Computed values

Compound & Case & Functional & Remark & Bond dissociation energy at 0 K [eV] \\
\hline
gas-phase dissociation MoCpMe → MoMe + Cp & - & CCSD(T)//ωB97X-D3(BJ) & not checked against measurements; some of this molecule's thresholds have a large triples correction & 3.48 \\
gas-phase dissociation BHMe2 → BHMe + CH3 & - & B2GP-PLYP-D3(BJ)//ωB97X-D3(BJ) & not checked against measurements & 4.36 \\
reaction CHI$_{2}$(g) → CI$_{2}$(g) + H(g) & - & B2GP-PLYP-D3(BJ)//ωB97X-D3(BJ) & not checked against measurements & 3.85 \\
reaction MoClBr$_{2}$(g) → MoClBr(g) + Br(g) & - & r2SCAN-D4//ωB97X-D3(BJ) & not checked against measurements & 3.44 \\
gas-phase dissociation GeMeCl → GeMe + Cl & - & r2SCAN-D4//ωB97X-D3(BJ) & not checked against measurements & 4.19 \\
gas-phase dissociation ZnCl2(OMe2) → ZnCl(OMe2) + Cl & - & r2SCAN-D4//ωB97X-D3(BJ) & not checked against measurements & 4.60 \\
reaction InHI$_{2}$(g) → InI$_{2}$(g) + H(g) & - & r2SCAN-D4//ωB97X-D3(BJ) & not checked against measurements & 2.56 \\
the gas-phase dissociation ZnMe(GeH3) → ZnMe + GeH3 & - & r2SCAN-D4//ωB97X-D3(BJ) & not checked against measurements & 2.80 \\
gas-phase TeBr(NH$_{2}$) fragmentation yielding TeBr and NH$_{2}$ & - & ωB97M-V//ωB97X-D3(BJ) & not checked against measurements & 2.27 \\
gas-phase dissociation TiCp2Cl → TiCpCl + Cp & - & ωB97M-V//ωB97X-D3(BJ) & not checked against measurements & 3.56 \\
reaction ScCl$_{2}$(g) → ScCl(g) + Cl(g) & - & CCSD(T)//ωB97X-D3(BJ) & not checked against measurements; a ground state's spin is unsure & 4.82 \\
gas-phase dissociation InMeF2 → InMeF + F & - & ωB97M-V//ωB97X-D3(BJ) & not checked against measurements & 4.79 \\
the gas-phase dissociation MoF3Cl3 → MoF2Cl3 + F & - & ωB97M-V//ωB97X-D3(BJ) & not checked against measurements & 2.77 \\
gas-phase dissociation AlMe2(dmae) → AlMe2 + dmae & dmae: 2-dimethylaminoethoxo & r2SCAN-D4//ωB97X-D3(BJ) & not checked against measurements & 5.41 \\
reaction CHClBr$_{2}$(g) → CHBr$_{2}$(g) + Cl(g) & - & r2SCAN-D4//ωB97X-D3(BJ) & not checked against measurements & 3.02 \\
the gas-phase dissociation SbO(OH) → Sb(OH) + O & - & B2GP-PLYP-D3(BJ)//ωB97X-D3(BJ) & not checked against measurements & 4.85 \\
gas-phase dissociation ZnEt2(py) → ZnEt(py) + C2H5 & py: pyridine & r2SCAN-D4//ωB97X-D3(BJ) & not checked against measurements & 2.39 \\
reaction CHF$_{2}$Cl(g) → CF$_{2}$Cl(g) + H(g) & - & CCSD(T)//ωB97X-D3(BJ) & not checked against measurements & 4.33 \\
gas-phase dissociation Ru(allyl)I(CO)3 → RuI(CO)3 + allyl & - & ωB97M-V//ωB97X-D3(BJ) & not checked against measurements & 2.51 \\
reaction SiH$_{2}$(NSi$_{2}$H$_{6}$)(g) → SiH(NSi$_{2}$H$_{6}$)(g) + H(g) & - & ωB97M-V//ωB97X-D3(BJ) & not checked against measurements & 2.19 \\
gas-phase dissociation ZnMe(OtBu) → Zn(OtBu) + CH3 & - & PBE0-D3(BJ)//ωB97X-D3(BJ) & not checked against measurements & 3.12 \\
the gas-phase dissociation CMe4 → tBu + CH3 & parent molecule: neopentane & B2GP-PLYP-D3(BJ)//ωB97X-D3(BJ) & not checked against measurements & 3.56 \\
the gas-phase dissociation W(OMe)3 → W(OMe)2 + OCH3 & - & r2SCAN-D4//ωB97X-D3(BJ) & not checked against measurements; a ground state's spin is unsure & 3.82 \\
gas-phase dissociation TiCl2(OMe)2 → TiCl2(OMe) + OCH3 & - & r2SCAN-D4//ωB97X-D3(BJ) & not checked against measurements & 4.11 \\